First-principles data

At the r²SCAN on HSE06 geometries level, the gallium-chlorine pair (Ga$_{Si}$–Cl$_{C}$) in 4H-SiC (4H polytype, charge +1, spin 1/2, on the hexagonal site of C and the hexagonal site of Si, about Cs symmetry, nucleus: Si with 4 C at 1.87 to 1.90 Å, 3.15 Å from the atom with the most spin, mean of 2 alike) (remark: the isotropic part lacks core polarization) shows an A$_{iso}$(²⁹Si) of -23.7 MHz and an anisotropic part b of the silicon-29 hyperfine interaction (where A∥ = a + 2b) of -1.55 MHz.

At the hybrid DFT (HSE06) level, substitutional mercury on the silicon site (Hg$_{Si}$) in zinc blende SiGe (an ordered alloy, charge 0, spin 1, about C3v symmetry, nucleus: Si with 4 Ge at 2.37 to 2.40 Å, 4.78 Å from the atom with the most spin, mean of 3 alike) (remark: the ground state is unsure; the isotropic part lacks core polarization) shows an A$_{iso}$(²⁹Si) of -2.84 MHz and an anisotropic part b of the silicon-29 hyperfine interaction (where A∥ = a + 2b) of -1.18 MHz.

According to PBEsol on HSE06 geometries, Sn on Si's site next to interstitial Ni in diamond cubic Si (Fd-3m) (charge +1, spin 1/2, about Cs symmetry, nucleus: Si with 3 Si at 2.34 to 2.36 Å, 1 Ni at 2.38 Å and 1 Sn at 2.66 Å, 2.38 Å from the atom with the most spin, mean of 2 alike) (remark: sensitive to the k-mesh; the isotropic part lacks core polarization) has an A$_{iso}$(²⁹Si) of -1.88 MHz and an anisotropic part b of the silicon-29 hyperfine interaction (where A∥ = a + 2b) of -3.19 MHz.

At the r²SCAN on HSE06 geometries level, substitutional manganese on the silicon site (Mn$_{Si}$) in sinoite (Si$_2$N$_2$O) (charge +1, spin 1, about C1 symmetry, nucleus: Si with 1 O at 1.61 Å and 3 N at 1.71 to 1.76 Å, 3.12 Å from the atom with the most spin) (remark: the isotropic part lacks core polarization) shows an A$_{iso}$(²⁹Si) of -7.77 MHz and an anisotropic part b of the silicon-29 hyperfine interaction (where A∥ = a + 2b) of -1.02 MHz.

According to r²SCAN on HSE06 geometries, the potassium-carbon pair (K$_{i}$–C$_{O}$) in α-quartz SiO$_2$ (P3$_2$21) (charge 0, spin 1/2, about C1 symmetry, nucleus: Si with 3 O at 1.61 to 1.65 Å and 1 C at 1.84 Å, part of the defect, 1.84 Å from the atom with the most spin) (remark: the isotropic part lacks core polarization) has an A$_{iso}$(²⁹Si) of 45.5 MHz and an anisotropic part b of the silicon-29 hyperfine interaction (where A∥ = a + 2b) of -1.64 MHz.

At the DD-PBE0 on HSE06 geometries level, substitutional scandium on the hafnium site (Sc$_{Hf}$) in HfSiO$_4$ (I4$_1$/amd) (charge +1, spin 1, about C1 symmetry, nucleus: Si with 4 O at 1.60 to 1.71 Å, 1.71 Å from the atom with the most spin) (remark: a lower, rearranged state exists; the isotropic part lacks core polarization) shows an A$_{iso}$(²⁹Si) of 13.9 MHz and an anisotropic part b of the silicon-29 hyperfine interaction (where A∥ = a + 2b) of 0.54 MHz.

According to PBEsol on HSE06 geometries, substitutional selenium on the nitrogen site (Se$_{N}$) in beta-Si$_3$N$_4$ (P6$_3$/m) (charge -2, spin 1/2, on the N site with 3 Si at a mean 1.74 Å, about C1 symmetry, nucleus: Si with 4 N at 1.71 to 1.74 Å, 3.02 Å from the atom with the most spin) (remark: this charge is never the stable one; the isotropic part lacks core polarization) has an A$_{iso}$(²⁹Si) of -63.6 MHz and an anisotropic part b of the silicon-29 hyperfine interaction (where A∥ = a + 2b) of -2.84 MHz.